formula; symmetry; case; method; mobility of holes at 300 K by AMSET [cm²/(V s)]; mobility of holes at 300 K by AMSET along the second-best axis [cm²/(V s)]; share of polar phonons in the pure crystal's scattering of holes at 300 K [%]; rate at which polar phonons scatter holes in the pure crystal at 300 K [per ps]; mobility with 10¹⁹ holes per cm³ at 300 K by AMSET [cm²/(V s)]; conductivity with 10¹⁹ holes per cm³ at 300 K by AMSET [S/cm]
MgZnO2; Pmc21; temperature: 300, bands: hse06, carriers: holes, doping: 19; AMSET (r²SCAN's bands fitted to HSE06's, with spin-orbit coupling); 5; 4; 50; 65.0; 4; 6